First-principles data

With r2SCAN+rVV10, we obtain for wurtzite AlN with Mg and Zr substituting for 12.5% and 12.5% of all cations, respectively, and occupying entire [0001] cation columns (zero stress, Al36Mg6Zr6N48 supercell, homogeneous polarization switching via the layered hexagonal phase) (remark: this method missed its lab check; real films switch at far lower fields) a forward intrinsic coercive field (maximum-slope estimate from the switching path) of 21.8 MV/cm and an intrinsic Ec from the steepest slope of the path (backward) of 21.2 MV/cm.
With LDA, we obtain for ZrSSe(Se-Zr-S)/ZrSe2 on sliding AbC AcB → AbC BaC, ZrSSe on top and its atoms listed from the bottom (stacking order: bottom → top, anions: uppercase, in-plane lattices: strained to match) (remark: not checked against measurements; rough, as the gap is nearly or fully closed) an electrostatic potential step change (top − bottom, in vacuum) of -248.6 mV, a magnitude of ΔP_2D/2 on switching (out-of-plane dipole per unit area) of 1.101 pC/m, a barrier height for sliding out of AbC AcB stacking of 14.93 meV per unit cell, an areal energy barrier to sliding, leaving the AbC AcB stacking configuration of 1.271 meV Å⁻², a barrier height for sliding out of AbC BaC stacking of 11.22 meV per unit cell and a peak shear stress τ_max, sliding from the AbC AcB stacking of 290 MPa.
Calculations on the H-Ti pair (H_i–Ti_Si) in 4H-SiC [#186] (4H polytype, charge 0, spin 1/2, on the quasi-cubic site of Si, about Cs symmetry, nucleus: H with 1 C at 1.12 Å and 1 Ti at 1.78 Å, part of the defect, 1.78 Å from the atom with the most spin) with r2SCAN on HSE06 geometries (remark: this charge is never the stable one) yield an isotropic component of the ¹H hyperfine tensor of 10.9 MHz, a T(¹H) (A∥ = A_iso + 2T) of 14.6 MHz and a spin-up minus spin-down electron count in the atom's Voronoi cell of 0.055 electrons.
With r2SCAN+rVV10, we obtain for a 5-atom Fe cluster on monolayer 1T-HfS2 (lowest heaped or upright form) a shortest Fe-Fe distance in the cluster of 2.34 Å, a nearest-neighbour distance to surface S of 2.23 Å, a net atomic charge summed over the cluster, Bader method of 1.71 e, a ms of the cluster (Hirshfeld, net) of 13.3 μB and a binding energy of the cluster to the surface, relative to the free cluster in the same frozen geometry (positive if bound) of 6.75 eV.
Calculations on Mn_In at the (111) intrinsic stacking fault in InP [#216] (charge state -1) with HSE06 on r2SCAN geometries (VASP) (remark: not checked against measurements; uncertain by about 0.005 eV from the potential step across the fault) yield a dopant segregation energy at the site closest to the fault plane, taken from the side of the polar fault with the lower dopant energy, negative values meaning segregation is favored of 0.015 eV and a dopant segregation energy at the most favorable site near the fault, taken from the side of the polar fault with the lower dopant energy, negative values meaning segregation is favored of -0.003 eV.
With HSE06, we obtain for In on Hf's site next to Ta on Hf's site in monoclinic HfO2 [P21/c] (charge -1, spin 1/2, about C1 symmetry, nucleus: Ta with 7 O at 2.01 to 2.23 Å, part of the defect and with the most spin) (remark: transition-metal guests' couplings missed their lab check; much of the isotropic part may be the PAW potential's error; the PAW potential made test molecules' isotropic parts too large; the orbital term is left out, and may be large; the isotropic part lacks core polarization; in a test radical the isotropic part was over 25% off the all-electron value) a Fermi contact term of the ¹⁸¹Ta hyperfine coupling of -457 MHz.
Calculations on F-43m InAs with [Hg_In] = 1.1×10²¹ cm⁻³ (6.25% of In sites) (ordered doping with neutral centers, lattice parameters constrained to undoped r2SCAN+rVV10 values, excluding spin-orbit coupling) with r2SCAN (remark: not checked against measurements) yield a ratio of free-hole concentration to dopant concentration of 1.
With r2SCAN, we obtain for an In atom (bonded to 6 O; to 5 O without the defect; 3.92 Å from the defect) at an O vacancy with one H 2.3 Å away (charge -1; as H on metal; the missing O was bonded to 1 In, 2 Ga and 1 Zn; the metals nearest to the vacant site are Ga at 1.6 Å, In at 1.7 Å, Ga at 2.5 Å, Zn at 2.6 Å and In at 3.7 Å) in amorphous phase of In-Ga-Zn-O with 1:2:1 cation stoichiometry (remark: not checked against measurements; a learned potential made the glass; metals trap two of the electrons, and in HSE06 such forms are almost never as stable as charge +1; without the cell's charged background, about 0.2 eV higher per unit of positive charge; with the core hole its sign may differ) an initial-state In 1s core-level binding energy shift relative to the In average in the defect-free film of 0.09 eV and an In 1s binding energy shift in the initial-state approximation, relative to the same atom without the defect of 0.15 eV.
With B3LYP-D4/C-PCM with no outer waters, we obtain for [PtI(H2O)3]⁺ in aqueous solution (four-coordinate square planar, total spin 0) a Pt–I bond length of 2.607 Å, a shortest Pt–O(aqua) bond length of 2.045 Å and a Pt–H2O bond length (max) of 2.135 Å.
With RPBE ΔSCF on r2SCAN+rVV10 geometries, we obtain for an N atom (bonded to 2 C and Ti; N-C 1.45 to 1.46 Å, N-Ti 1.91 Å) of intact adsorbed Ti(NMe2)4 on bare (111)-oriented copper surface (surface coverage 0.67 nm⁻²) (remark: its lab check passed, but had no case like this) a N 1s core-level binding energy relative to EF (calibrated against one experimental peak) of 398.18 eV.
With LAK with a full core hole on r2SCAN geometries, we obtain for an O atom (neighbours Ga at 1.85 Å (which has 4 O), In at 2.14 Å (5 O), In at 2.18 Å (5 O); 2.61 Å from the defect) at an O vacancy (charge 0; the missing O was bonded to 3 In and 1 Ga; nearest metals In at 1.5 Å, In at 2.4 Å, Ga at 2.5 Å, In at 2.6 Å and In at 2.8 Å) in amorphous In-Ga oxide (In:Ga = 3:1) (1 eV broadening, energy scale calibrated to ZnO's measured peak) (remark: such values missed their lab check; a learned potential made the glass; it may ionize in a larger cell; includes a lasting rearrangement of the glass) an E_onset (O K-edge, σ = 0.25 Mb) of 531.50 eV, an E_centroid (O K-edge XAS, 528–548 eV) of 538.30 eV, a 1st peak energy in O K-XANES (of 3 peaks) of 533.0 eV, an E_peak (O K-edge XAS, 2nd of 3 peaks) of 536.4 eV and an energy of the 3rd of 3 peaks in the O K-edge XAS spectrum of 547.2 eV.
Calculations on a Mn-on-Hf substitution in HfSiO4 [#141] (charge +2, spin 5/2, about Cs symmetry, nucleus: Si with 4 O at 1.60 to 1.64 Å, 3.51 Å from the atom with the most spin) with HSE06 (remark: the isotropic part lacks core polarization) yield a Si-29 contact hyperfine constant of 9.37 MHz and an anisotropic ²⁹Si hyperfine constant b (A∥ = a + 2b) of 0.35 MHz.
Calculations on an In atom (bonded to 5 O; to 6 O without the defect; 3.96 Å from the defect) at an O vacancy (charge 0; the missing O was bonded to 4 In; nearest metals In at 1.7 Å, In at 2.1 Å, In at 2.1 Å, In at 2.3 Å and Ga at 3.3 Å) in amorphous phase of In-Ga-Zn-O with 3:2:1 cation stoichiometry with r2SCAN (remark: such values missed their lab check, which had only other elements; a learned potential made the glass) yield a ¹¹⁵In quadrupolar coupling constant C_Q of 248 MHz and an EFG asymmetry parameter η of 0.41.
Calculations on wz-ZnO with Ga and compensating vacancies on 12.5% and 6.25% of the cation lattice sites, respectively (0 GPa, Zn39Ga6O48 quasirandom supercell, single configuration) with r2SCAN+rVV10 (remark: this method missed its lab check) yield an εxx^∞ (x ⊥ c) of 4.12 and an electronic dielectric constant along [0001] of 4.18.
With r2SCAN, we obtain for an O atom (bonded to 3 In and 1 Ga; 2.97 Å from the defect) at interstitial H (charge -1; as a hydroxyl; nearest metals Ga at 2.6 Å, In at 2.7 Å, In at 2.7 Å, In at 2.8 Å and Ga at 3.0 Å) in In-Ga-O in the amorphous phase (In:Ga at. ratio 2:1) (remark: such values missed their lab check; a learned potential made the glass; it may ionize in a larger cell; metals trap two of the electrons, and in HSE06 such forms are almost never as stable as charge +1) an electric quadrupole coupling constant C_Q of the O-17 nucleus of -2.90 MHz and an EFG asymmetry parameter η of 0.63.
Calculations on a lone Fe atom adsorbed on H-covered Si(100)-2×1 (two H per dimer, one on each Si atom) (allowing chemical reaction with the surface) with rev-vdW-DF2 (remark: the same calculation in r2SCAN+rVV10 missed its lab check; an atom lies within the surface; it reacts with the surface, and a lower structure may well be missing) yield an energy gain on adsorption of an isolated atom, E(slab) + E(free atom) − E(adatom/slab) of 3.35 eV.